Task: estimate the DFT-PBEsol result for TiPdAl (P63/mmc).
Answer: formation energy from the elements -0.70 eV/atom